As2 S6 Ti3 (R-3m), (0001) face
functional: r2SCAN+rVV10
surface energy: 0.18 J/m²

Cs1 O2 Sb1 (C2/c), (13-1) face
functional: r2SCAN+rVV10
surface energy: 0.35 J/m²

F6 H3 Rh1 (R-3), (3-1-21) face
functional: r2SCAN+rVV10
remark: may be polar
surface energy: 0.60 J/m²

LaNiSnH (Pnma), (112) surface, no spin
functional: r2SCAN+rVV10
surface energy: 1.18 J/m²